Calculated properties

With PBE0-D3(BJ)//ωB97X-D3(BJ), we obtain for gaseous OsCl (name: osmium monochloride) (remark: not checked against measurements) an anion VDE of 2.19 eV.
Calculations on the reaction TiF4(g) + e⁻ → TiF3(g) + F⁻(g) with r2SCAN-D4//ωB97X-D3(BJ) (remark: not checked against measurements) yield a 0 K thermochemical limit for the reaction of 2.73 eV.
Calculations on the reaction of the OH⁻ anion with GeH2(OH)–SGeH3 (model compound for GeS2) that cleaves the Ge–S linkage in water (explicit solvation by 3 further H2O, 1 mol dm⁻³ etchant, by an associative mechanism) with r2SCAN-D4/SMD//B3LYP-D4 (remark: this method missed its lab check) yield a complexation free energy at 25 °C (reactant complex minus separated reactants) of -0.2 kJ/mol, a free energy of TS1 (Ge–O formation with H transfer) relative to the isolated reactants at 25 °C of 31.4 kJ/mol, a relative Gibbs energy of the intermediate adduct (25 °C, separated reactants taken as zero) of 9.7 kJ/mol and a Gibbs energy ΔG of the post-reactive complex relative to the reactants at infinite separation (25 °C) of -10.5 kJ/mol.
With PBE0-D3(BJ)/SMD//B3LYP-D4 with no outer waters, we obtain for the aqueous equilibrium [MoO3(OH)]⁻ + C9H7NO ⇌ [MoO3(C9H6NO)(H2O)]⁻ (ligand, in any protonation state: 8-hydroxyquinolinate) (remark: not checked against measurements, and ωB97M-V/SMD's mean absolute error on binding constants is 8.1 log units) a log_10 K (25 °C) of -1.8.
With HSE06 ΔSCF, we obtain for a Si atom (bonded to 1 F at 1.58 Å and 3 O at 1.61 Å; bonded to the added F; 5.7 Å into the amorphous SiO2 from the interface) at a Si dangling bond (backed by three O) with added F (charge 0; 5.6 Å into the amorphous SiO2 from the interface) in a stack of nitrided SiO2/Si(001) (remark: atoms' shifts narrowly missed their lab check; one small model of the interface; the frozen core made Si's shifts 12% too large in test molecules; includes this model's interface dipole) a Si 2p binding energy shift with respect to the average in the interior of defect-free silicon of 4.48 eV.
Calculations on the aqueous cleavage of the Ge-Cl bond of Ge(OH)3-Cl by OH⁻ (3 further explicit waters, etchant at 1 mol/L, associative path) with PBE0-D3(BJ)/SMD//B3LYP-D4 (remark: this method missed its lab check; in ωB97M-V/SMD it lies below a neighboring minimum, so is no barrier from that side) yield a G_rel of the 1st TS (forming Ge–O bond, 25 °C, zero at separated reactants) of 9.0 kJ/mol, a ΔG of TS2 vs. separated reactants (H transfer, 25 °C) of 11.3 kJ/mol and a ΔG of TS3 vs. separated reactants (Ge-Cl bond breaking, 2 H transfers, 25 °C) of 6.1 kJ/mol.
Calculations on the isolated neutral Ba–Pt diatomic system (lowest-energy state found, zero impact parameter, as a function of c.m. collision energy) with scalar-relativistic CCSD(T) (remark: not checked against measurements; less sure, as one determinant describes the pair poorly) yield a classical turning point at 1000 eV of 0.776 Å.
Calculations on a C atom (bonded to 2 H, O and C) of intact adsorbed EtOH on hydroxylated (-111) face of monoclinic-phase ZrO2 bearing 4.5 bridging OH groups per square nanometer (surface coverage 0.75 nm⁻²) with PBEsol ΔSCF on r2SCAN+rVV10 geometries (remark: its lab check passed, but had no case like this; a bond of the surface opens) yield a BE(C 1s) relative to E_vac of the surface prior to adsorption (single-line experimental calibration) of 291.19 eV.
Calculations on gaseous AsH2(NEt2) (name: (diethylamino)arsine) with r2SCAN-D4//ωB97X-D3(BJ) (remark: not checked against measurements; the ion is at best metastable) yield an adiabatic ionization energy of 7.27 eV, an EA_ad of -0.31 eV and an anion VDE of 0.99 eV.
With RPBE//rev-vdW-DF2, we obtain for CH2* on Si/Ti-terminated Ti5Si3(0001) (remark: the same calculation in rev-vdW-DF2 missed its lab check; its magnetic state may differ from rev-vdW-DF2's; the program warned about an electronic state) a formation energy relative to CH4(g) and H2(g) of 0.59 eV.
Calculations on decohesion at a (0001) layer of yttrium atoms substituting for cobalt in Co in P63/mmc, No. 194 (1 Y per 4 primitive in-plane unit cells (planar density 4.78 × 10¹⁴ cm⁻²), electrically neutral cell, fracture plane between layers initially 1.98 Å apart) with DFT-PBEsol (remark: this method missed its lab check) yield an E_seg per Y atom (bulk → relaxed cleavage surface, negative values weaken cohesion) of -3.12 eV and a relative change in relaxed work of separation with respect to the pure crystal of -47.2 %.
Calculations on the gas-phase ion-pair formation e⁻ + AlMe3(OH2) → AlMe3⁻ + H2O⁺ + e⁻ with ωB97M-V//ωB97X-D3(BJ) (remark: not checked against measurements) yield a 0 K thermochemical limit for the reaction of 13.33 eV.
Calculations on the reaction [C2H3O2]* + HfCl4 → Cl* + [C2H3O2]HfCl3* at a full inhibitor layer of acetic acid (bound by AcOH → C2H3O2* + ½ H2; 7.6 per nm²) on clean (0001) facet of Ru (10 Pa gas pressure, 1.57 nm² cell) with transition-state theory on rev-vdW-DF2//r2SCAN+rVV10 (remark: not checked against measurements; a chelated product may be lower; a product has no bond to the surface, and might desorb; with estimated vibrations) yield a log10 of the rate constant of the reverse reaction in s⁻¹ at 250 °C of -7.1.
With r2SCAN ΔSCF on r2SCAN+rVV10 geometries, we obtain for an O atom (in CH3O3S; bonded to S; accepting an H bond from O) of the adsorbed product of the step OH* + MeSO3H → O3SMe* + H2O on hydroxylated hexagonal La2O3(0001), with 10.0 OH per nm² (coverage 0.83 per nm²) (remark: its lab check passed, but had no case like this; one of several forms of this termination; the surface is metastable, as it has a lower form; the substrate's O line converged slowly; the product may have lower forms; a little less sure, as it converged slowly) an O 1s core-level shift with respect to the substrate line of 4.02 eV and an O 1s XPS shift due to final-state effects, measured from the substrate's own peak of 1.73 eV.
With HSE06 ΔSCF on r2SCAN geometries, we obtain for the vacancy-vacancy pair (V_O–V_O) in HfZrO4 in Pc, No. 7 (polar orthorhombic phase, Hf and Zr in alternate (001) planes, charge -2, on the O site with 2 Hf at 2.04 to 2.13 Å and 1 Zr at 2.17 Å and the O site with 2 Hf at 2.13 to 2.25 Å and 2 Zr at 2.13 to 2.26 Å, atom: Hf with 5 O at 2.09 to 2.31 Å, 1.9 Å from the defect) (remark: such values missed their lab check, which had only other elements; the frozen core may make Hf's shifts 10 to 20% too large) a Hf 4f binding energy shift with respect to the pristine bulk of -1.66 eV.
Calculations on gaseous NbFCl2⁻ (quartet, anion of: dichlorofluoroniobium) with B2GP-PLYP-D3(BJ)//ωB97X-D3(BJ) (remark: the doublet is spin-contaminated, so the true gap may differ much) yield a ΔEel(quartet → doublet) of 0.35 eV.
With r2SCAN+rVV10, we obtain for tetragonal (P42/nmc) Hf0.5Zr0.5O2 doped with V on 12.5% of the cation sites and charge-compensating vacancies on 3.12% of the cation sites (zero stress, one Zr14Hf13V4O64 special quasirandom structure (SQS)) (remark: the tetragonal cell is distorted, and is tetragonal only on average) an average effective coordination number of V of 4.2, a mean bond length of vanadium atoms of 1.760 Å, an average effective coordination number of Hf of 6.3, a mean bond length of hafnium atoms of 2.116 Å, an average effective coordination number of Zr of 6.5 and a mean bond length of zirconium atoms of 2.137 Å.
Calculations on an extra Co atom in hydrogenated amorphous silicon carbide (SiC:H) with 42% H (charge 0, mean over cells' lowest sites) with PBEsol on r2SCAN geometries (remark: not checked against measurements; the glass is a bond-switching model; the glass settled further in some cells) yield an incorporation energy with respect to bulk Co of 1.26 eV and a solution energy relative to a free Co atom of -4.56 eV.
With HISS, we obtain for a substitutional W impurity at the Si site (W_Si) in zinc-blende SiGe in F-43m, No. 216 (ordered-alloy cell, N↑ − N↓ equivalent to 2 μB with defect charge 0 and 1 μB with defect charge -1) (remark: the same atoms are lower as another defect; the spin is unsure; such barriers missed their lab check, and real ones can be far lower) a classical electron capture barrier at charge 0 from the configuration coordinate diagram of 0.01 eV and an electron capture barrier from Marcus theory (initial charge state 0) of 0.01 eV.
With DFT-r2SCAN, we obtain for substitutional Pt (Pt_Ge) in Ge (total magnetic moment 1 μB for q = -1 and 0 μB for q = -2) (remark: the spin is unsure; one charge would lose its carrier to a band; such values missed their lab check) a Franck–Condon relaxation energy in charge state -1 after a vertical transition from charge state -2 of 0.05 eV, a mean number of phonons emitted (Huang–Rhys factor) on relaxing in charge state -1 from the charge -2 geometry of 4.8, an effective harmonic phonon energy of the q = -1 potential energy curve in the -1/-2 configuration coordinate diagram of 10 meV, a Franck–Condon relaxation energy in charge state -2 after a vertical transition from charge state -1 of 0.06 eV, a mean number of phonons emitted (Huang–Rhys factor) on relaxing in charge state -2 from the charge -1 geometry of 5.1 and an effective harmonic phonon energy of the q = -2 potential energy curve in the -1/-2 configuration coordinate diagram of 11 meV.
Calculations on *CHC → *CH + *C on δ-Ni2Si(100) (Ni-terminated, cell axes b < a < c) with rev-vdW-DF2 (remark: not checked against measurements) yield a ΔE_rxn (species adsorbed separately) of 0.79 eV.
Calculations on the gas-phase dissociative ionization e⁻ + Hf(NMe2)3 → Hf(NMe2)2⁺ + NMe2 + 2 e⁻ with r2SCAN-D4//ωB97X-D3(BJ) (remark: not checked against measurements) yield a 0 K thermochemical limit for the reaction of 9.36 eV.
With PBEsol ΔSCF on HSE06 geometries, we obtain for a C atom (bonded to 1 C at 1.47 Å and 3 Si at 1.83 to 1.92 Å; bonded to the added C; 3.4 Å into the 4H-SiC from the interface at the C face (000-1) of 4H-SiC) at interstitial C (charge -1; spin moment 1 μB; 2.2 Å into the 4H-SiC from the interface at the C face (000-1) of 4H-SiC) in a stack of SiO2 on the basal planes of 4H-SiC (remark: atoms' shifts narrowly missed their lab check; one small model of the interface) an initial-state (IS) core-level shift ΔEIS of C 1s, with the mean binding energy inside defect-free 4H-SiC taken as zero of -0.27 eV and a C 1s binding energy shift due to final-state effects, relative to the average inside the 4H-SiC with the defect absent of -0.04 eV.
Calculations on an O atom (bonded to 1 Ga and 2 Zn; 3.79 Å from the defect) at interstitial H (charge +1; as a hydroxyl; nearest metals Zn at 2.4 Å, In at 2.5 Å, Zn at 2.8 Å, Zn at 2.9 Å and Ga at 3.2 Å) in low-density amorphous InGaZnO4 (4.75 g/cm³) with DFT-r2SCAN (remark: not checked against measurements; a learned potential made the glass; includes a lasting rearrangement of the glass; without the cell's charged background, about 0.2 eV higher per unit of positive charge; with the core hole its sign may differ) yield an initial-state O 1s core-level shift (CLS) from the mean O binding energy in the defect-free film of -0.78 eV and an initial-state O 1s core-level binding energy shift relative to the same atom in the defect-free structure of -0.12 eV.